Computed values

## Ca₂CuIn₃ in No. 156
r²SCAN results
density: 5.41 g/cm³
energy above competing phases: 86 meV/atom
cohesive energy: 2.95 eV/atom
states at Fermi level: 0.46 per eV per atom

## NbMoO₄ in No. 65
r²SCAN results
density: 5.95 g/cm³
energy above competing phases: 57 meV/atom
cohesive energy: 6.32 eV/atom
states at Fermi level: 0.26 per eV per atom

## digallium pentatelluride (Ga₂Te₅) in No. 12
rev-vdW-DF2 results
density: 5.80 g/cm³
energy above competing phases: 5 meV/atom
experiment: Ga2Te5 (tetragonal, I4/m): density 5.85 g/cm³

## Nb₄BeC₂ in No. 63
r²SCAN results
density: 7.32 g/cm³
energy above competing phases: -3 meV/atom
cohesive energy: 6.94 eV/atom
states at Fermi level: 0.35 per eV per atom

## Y2Zn17 in R-3m
GGA-PBEsol results
density: 7.43 g/cm³
energy above competing phases: -12 meV/atom
states at Fermi level: 0.22 per eV per atom

## SmMn₂ in No. 63
r²SCAN results
density: 7.04 g/cm³
states at Fermi level: 0.85 per eV per atom

## Bi₄CdSe₇ in No. 11
r²SCAN+rVV10 results
density: 7.42 g/cm³
energy above competing phases: 9 meV/atom
cohesive energy: 3.01 eV/atom

## Lu₂Zr₂O₇ in No. 12
r²SCAN results
density: 6.17 g/cm³
energy above competing phases: 133 meV/atom
cohesive energy: 7.31 eV/atom